DFT results

Calculations on rhombohedral Cr₂O₃ in #167 (at T = 600 K) with r2SCAN+U yield an a-axis κph within one 100 nm crystallite of 13 W/m·K, an intragrain lattice thermal conductivity along b for a grain size of 100 nm of 13 W/m·K and a κL ∥ c (within one 100 nm grain) of 16 W/m·K. Calculations on monoclinic Cl₃FeFr in #15 with r2SCAN+U+rVV10 yield an E_above_hull of 0.0 meV/atom, a density of 4.60 g/cc and a DFT+SOC formation energy of -1.706 eV atom⁻¹.